Simulation summary

Formula  Case  Theory  Remark  ΔE_B(O 1s, initial state) with respect to the pristine-film O average [eV]  Initial-state O 1s core-level shift (CLS) from the same atom's binding energy in the pristine structure [eV]
a-InGaZnO4  O atom (bonded to 1 In, 2 Ga and 1 Zn; 3.48 Å from the defect) at interstitial H (charge +1; as a hydroxyl; nearest metals Zn at 2.5 Å, In at 2.6 Å, Ga at 3.0 Å, In at 3.0 Å and In at 3.2 Å)  DFT-r2SCAN  not checked against measurements; a learned potential made the glass; includes a lasting rearrangement of the glass; without the cell's charged background, about 0.2 eV higher per unit of positive charge; with the core hole its sign may differ  0.49  0.09